{"formula": "cubic TaMo", "sg": "Fd-3m, cubic", "xc": "OFR2", "remark": "doubtful", "average electron speed at the Fermi level [10⁵ m/s]": 6.736}
{"formula": "CoGe", "sg": "P63/mmc", "xc": "r²SCAN", "remark": "doubtful", "average electron speed at the Fermi level [10⁵ m/s]": 5.148}
{"formula": "monoclinic AuAg", "sg": "P21/m, monoclinic", "case": "on the lattice of AuIn", "xc": "r²SCAN", "remark": "doubtful", "average electron speed at the Fermi level [10⁵ m/s]": 10.77}
{"formula": "hexagonal BaGe2", "sg": "P6/mmm, hexagonal", "xc": "r2SCAN+SOC", "remark": "doubtful", "average electron speed at the Fermi level [10⁵ m/s]": 5.108}